{"compound": "W", "space_group": "Im-3m", "system": "Mn migration by the vacancy mechanism, path: the lowest for long-range travel, on W's site, paired with a vacancy of W", "method": "PBEsol", "remark": "this method missed its lab check", "Em under [100] uniaxial stress at -1% strain (most favourable orientation) [eV]": 1.560, "Em under [100] uniaxial stress at +1% strain (most favourable orientation) [eV]": 1.565}